Computed values

[r²SCAN] La2Ni3Zn (Fmmm, #69): width of the photon-energy range with hyperbolic dispersion = 0.00 eV, avg. Im ε_inter for λ from 800 to 2500 nm = 36
[r2SCAN+rVV10] InSe5Sn4 (Immm, #71): width of the photon-energy range with hyperbolic dispersion = 0.00 eV, avg. Im ε_inter for λ from 800 to 2500 nm = 24
[r²SCAN] Ni12Sn3Ta (P4/mmm, #123): width of the photon-energy range with hyperbolic dispersion = 0.00 eV, avg. Im ε_inter for λ from 800 to 2500 nm = 59
[r²SCAN] AuN2SbTi4 (P-6m2, #187): width of the photon-energy range with hyperbolic dispersion = 0.00 eV, avg. Im ε_inter for λ from 800 to 2500 nm = 46
[r²SCAN] Au3Ga4La2Pd (P-4m2, #115): width of the photon-energy range with hyperbolic dispersion = 0.00 eV, avg. Im ε_inter for λ from 800 to 2500 nm = 42
[r²SCAN] C3La2W2 (C2/m, #12): width of the photon-energy range with hyperbolic dispersion = 0.00 eV, avg. Im ε_inter for λ from 800 to 2500 nm = 31
[r²SCAN] Sc4Ni2Cu3 (P-3m1): width of the photon-energy range with hyperbolic dispersion = 0.00 eV, avg. Im ε_inter for λ from 800 to 2500 nm = 43
[r²SCAN] AuLa4Zn3 (P4/mmm, #123): width of the photon-energy range with hyperbolic dispersion = 0.00 eV, avg. Im ε_inter for λ from 800 to 2500 nm = 35
[r²SCAN] AlGa9Mg2 (P4/mmm, #123): width of the photon-energy range with hyperbolic dispersion = 0.00 eV, avg. Im ε_inter for λ from 800 to 2500 nm = 110
[r²SCAN] In3Mg12Rh (P4/mmm, #123): width of the photon-energy range with hyperbolic dispersion = 0.00 eV, avg. Im ε_inter for λ from 800 to 2500 nm = 51
[r²SCAN] Ba2Ge3Zn6 (P-62m, #189): width of the photon-energy range with hyperbolic dispersion = 0.16 eV, avg. Im ε_inter for λ from 800 to 2500 nm = 16
[r²SCAN] TaZr2 (C2/m, #12): width of the photon-energy range with hyperbolic dispersion = 0.00 eV, avg. Im ε_inter for λ from 800 to 2500 nm = 58
[r²SCAN] AgBa2In (P4/mmm, #123): width of the photon-energy range with hyperbolic dispersion = 0.00 eV, avg. Im ε_inter for λ from 800 to 2500 nm = 33
[r²SCAN] SSe2Zr2 (Immm, #71): width of the photon-energy range with hyperbolic dispersion = 0.49 eV, avg. Im ε_inter for λ from 800 to 2500 nm = 4.8
[r²SCAN] PdRuZr2 (P4/mmm, #123): width of the photon-energy range with hyperbolic dispersion = 0.00 eV, avg. Im ε_inter for λ from 800 to 2500 nm = 32
[r²SCAN] Ga2GePd5 (Pbam, #55): width of the photon-energy range with hyperbolic dispersion = 0.00 eV, avg. Im ε_inter for λ from 800 to 2500 nm = 42
[r²SCAN] La2Zn (Cmcm, #63): width of the photon-energy range with hyperbolic dispersion = 0.00 eV, avg. Im ε_inter for λ from 800 to 2500 nm = 48
[r²SCAN] AgIn6La (P4/mmm, #123): width of the photon-energy range with hyperbolic dispersion = 0.00 eV, avg. Im ε_inter for λ from 800 to 2500 nm = 43
[r²SCAN] La2PdPt3Ga2 (P3m1): width of the photon-energy range with hyperbolic dispersion = 0.00 eV, avg. Im ε_inter for λ from 800 to 2500 nm = 37
[r²SCAN] As2Sc3Se (Immm, #71): width of the photon-energy range with hyperbolic dispersion = 0.00 eV, avg. Im ε_inter for λ from 800 to 2500 nm = 2.2
[r²SCAN] CaPd4Sr2Zn3 (P-4m2, #115): width of the photon-energy range with hyperbolic dispersion = 0.00 eV, avg. Im ε_inter for λ from 800 to 2500 nm = 38
[r²SCAN] Ca2CuSn6 (Amm2, #38): width of the photon-energy range with hyperbolic dispersion = 0.00 eV, avg. Im ε_inter for λ from 800 to 2500 nm = 39
[r²SCAN] Ni2CuZn4 (I4/mmm): width of the photon-energy range with hyperbolic dispersion = 0.00 eV, avg. Im ε_inter for λ from 800 to 2500 nm = 34
[r²SCAN] Ag2S6ScZr2 (P-31m, #162): width of the photon-energy range with hyperbolic dispersion = 0.25 eV, avg. Im ε_inter for λ from 800 to 2500 nm = 0.83